Simulation summary

a bilayer of boron phosphide on MoSSe (S-Mo-Se from the bottom) with its upper layer shifted 7/12 of the cell's long diagonal from AbA Ab stacking, sites lettered from the bottom, anions in capitals, strained to a common lattice, AbA Bc is at 1/3 by r2SCAN+rVV10 (remark: not checked against measurements) -> ΔE w.r.t. AbA Bc stacking 35.90 meV per unit cell, perpendicular distance between facing atomic planes of neighbouring layers 3.714 Å, electrostatic potential of the top vacuum region relative to the bottom one 865.5 mV